First-principles data

An inhibitor layer of (3-aminopropyl)triethoxysilane (bound by APTES + H* → SiC7H18NO2* + C2H6O) on amorphous HfO2 surface with an OH density of 6.7 nm⁻² (1.19 nm² supercell, coverage of 0.8 molecules/nm²) was studied in r²SCAN+rVV10 (remark: one patch of a glass that a learned potential made), where its fraction of the surface covered by the molecules' van der Waals spheres equals 0.51, its diameter of the widest opening equals 5.5 Å and its mean height of the molecules' top atoms above the surface equals 4.3 Å.
The reaction [C4H9S]* + LaCp3 → C5H5* + [C4H9S]La(C5H5)2 (LaCp3 = tris(cyclopentadienyl)lanthanum) at a full inhibitor layer of butanethiol (bound by BuSH → C4H9S* + ½ H2; 5.6 per nm²), less one molecule per cell, on TiN(100) (clean surface) (lateral cell area: 1.78 nm²) was studied in rev-vdW-DF2//r²SCAN+rVV10 (remark: not checked against measurements; from a constrained structure, not a true saddle; the reference layer relaxed to a lower form; the top may be a constrained point on the way into the layer), where its transition-state energy (relative to the separated reactants) equals 1.35 eV.
Within transition-state theory on optB88-vdW//r²SCAN+rVV10, the reaction O-H* + Mn(iPr-amd)2 → O-Mn(iPr-amd)* + HiPr-amd (Mn(iPr-amd)2 = bis(N,N'-diisopropylacetamidinato)manganese) at a full inhibitor layer of (dimethylamino)trimethylsilane (bound by SiMe3(NMe2) + H* → SiC3H9* + C2H7N; 2.8 per nm²) on amorphous SiO2 surface with an OH density of 4.1 nm⁻² (1.45 nm² slab cell, gas phase at 10 Pa) (remark: not checked against measurements; a higher saddle may lie on the way; one patch of a glass that a learned potential made; the slab has a lower form; with estimated vibrations) is found to have a Arrhenius activation energy of the reaction from the adsorbed state (250 °C) of 3.17 eV, a log10 of the rate constant of the reaction from the adsorbed state in s⁻¹ (250 °C) of -21.3, a log10 of the reverse rate constant in s⁻¹ (250 °C) of -0.1 and a log10 of the reaction probability per collision (250 °C) of -29.9.
Within rev-vdW-DF2//r²SCAN+rVV10, the reaction MoO2Br2 → MoO2Br2* (between the inhibitors) at a full inhibitor layer of butanethiol (bound by BuSH → C4H9S* + ½ H2; 6.1 per nm²), less one molecule per cell, on clean W(110) surface (lateral cell area: 1.48 nm²) (remark: not checked against measurements; the adsorbed precursor is ionized, so this holds only at about one per cell; the inhibitors move aside, over an unknown barrier; the reference layer relaxed to a lower form; the top may be a constrained point on the way into the layer) is found to have an activation barrier (from the adsorbed state) of 0.67 eV.
Within transition-state theory on optB88-vdW//r²SCAN+rVV10, the reaction [C4H6O2]H* + RuO4 → [C4H6O2]ORuO2(OH)* at a full inhibitor layer of butanoic acid (bound by nPrCOOH → C4H7O2* + ½ H2; 6.3 per nm²), less one molecule per cell, on clean Ru(0001) surface (1.57 nm² slab cell, gas phase at 10 Pa) (remark: not checked against measurements; an unconfirmed saddle; the adsorbed precursor is ionized, so this holds only at about one per cell; with estimated vibrations) is found to have a log10 of the net rate per site in s⁻¹, ignoring competing reactions (150 °C) of -7.9, a log10 of the net rate per site in s⁻¹, ignoring competing reactions (250 °C) of -6.4 and a log10 of the net rate per site in s⁻¹, ignoring competing reactions (350 °C) of -5.6.
The reaction Si(NCO)4 → Si(NCO)3* + NCO* on clean Cu(111) surface (0.88 nm² slab cell, gas phase at 10 Pa) was studied in transition-state theory on optB88-vdW//r²SCAN+rVV10 (remark: r2SCAN+rVV10 missed its lab check on sticking probabilities; a higher saddle may lie on the way; an unconfirmed saddle), where its Arrhenius activation energy of the reaction from the adsorbed state (250 °C) equals 1.17 eV, its log10 of the rate constant of the reaction from the adsorbed state in s⁻¹ (250 °C) equals 0.2, its log10 of the reverse rate constant in s⁻¹ (250 °C) equals 2.4 and its log10 of the forward rate per site in s⁻¹, ignoring the reverse reaction (250 °C) equals -6.8.